Simulation summary

Crystal  Symmetry  Functional  Result
Hf₂TiNi₉  P4/mmm, #123  r2SCAN  interband imaginary permittivity ε″ at 3 eV 27; interband imaginary permittivity ε″ at 5 eV 7.2
Ra3EuTa2O9  P-3m1  r2SCAN  avg. Bader charge (Ra) 1.62 e; avg. Bader charge (Eu) 1.68 e; avg. Bader charge (Ta) 2.92 e; avg. Bader charge (O) -1.37 e
MgCo₂(PO₄)₂F₂  P1̄, #2  r2SCAN+U  cell volume per atom 11.4 Å³/atom
CaSnWO₆  P3̄1c, #163  HSE06  calculated energy gap 4.12 eV
Hf₂FePtBi₂  I4̄2d, #122  r2SCAN  Vzz(Hf) 2.25 ×10²¹ V/m²; ηQ(Hf) 0.50; abs(CQ) for Hf 183 MHz; frequency of the uppermost Hf NQR line 38.2 MHz; Vzz(Fe) 0.42 ×10²¹ V/m²; ηQ(Fe) 0.00
CaLaSeS  R3m, #160  r2SCAN+rVV10  Ca–S nearest-neighbor distance 2.85 angstrom; Ca–Se nearest-neighbor distance 2.94 angstrom; La–S nearest-neighbor distance 2.95 angstrom
Y₆Sn₂ON  Fm3̄m, #225  r2SCAN  wavelength of the reflectance dip 560 nm; reflectivity at the bottom of the spectral dip 18 %
CsMn₂O₄  Pmmn, #59  r2SCAN+U shifted to the HSE06 gap  refractive index along the a axis at 589 nm 2.29; refractive index along the b axis at 589 nm 1.97; c-axis refractive index at 589 nm 2.21